Calculated properties

BEEF-vdW predicts that the (100) surface of MgPd5Zn2 [I4/mmm] (4.1 Å film) has an electron work function of 4.6 eV.
GAM predicts that the (110) surface of cubic MoVNb2 [Fm-3m] (8.9 Å film) has an electron work function of 4.4 eV.
HSE06 predicts that the (100) surface of tetragonal CrNb2TaN2 [P4/nmm] (9.2 Å film) has an electron work function of 3.6 eV.
r²SCAN predicts that the (110) surface of ScHf4Zn5 [P4/mmm] (9.2 Å film) has an electron work function of 4.2 eV.
PBEsol predicts that the (110) surface of cubic MnMoAs [F-43m] (11.9 Å film) (remark: doubtful) has an electron work function of 4.5 eV.
r2SCAN+rVV10 predicts that the (010) surface of orthorhombic MoW2Nb2 [Fmm2] (4.5 Å film) has an electron work function of 4.6 eV.
r2SCAN+SOC gives the (11-20) surface of rhombohedral Au2MgCa [R-3m] (4.7 Å film) an electron work function of 3.0 eV.
LDA gives the (11-20) surface of trigonal Al6Cu2AgNi [P3m1] (6.2 Å film) an electron work function of 4.5 eV.
LDA predicts that the (100) surface of tetragonal GaInZn2Sr [I4mm] (4.4 Å film) has an electron work function of 3.2 eV.
r²SCAN gives a (100) film of PdZrAs2 (about 8 Å thick (on the ordered crystal's own axes)) an electron work function of 4.7 eV.
TM gives a sheet of Zr3NbSe8 [R-3m] (2 layers) an electron work function of 5.2 eV.
PBEsol gives the (10-11) surface of Ti7Co6 [R-3m] (12.5 Å film) an electron work function of 3.9 eV.
r2SCAN+rVV10 predicts that the (110) surface of tetragonal Al4Cu3Co [P4/mmm] (6.2 Å film) has an electron work function of 4.7 eV.
LDA predicts that an isolated sheet of monoclinic ReWS4 [Cm] (2 layers) has an electron work function of 4.5 eV.
PBEsol gives a thin film exposing the (10-10) face of InPdTi (about 8 Å thick, with Ga for the outermost In) an electron work function of 4.9 eV.
r²SCAN gives the (10-10) surface of rhombohedral InAu3Mg4 [R-3m] (5.4 Å film) (remark: doubtful: the cells may differ in a second way, such as a distortion that only some of them made, so their differences needn't come from the stated change) an electron work function of 4.0 eV.